Simulation summary

Bi(0001) on MoN-terminated MoN(11−20) by r2SCAN+rVV10 → interfacial work of separation 1.18 J m-2, interfacial distance 2.44 Å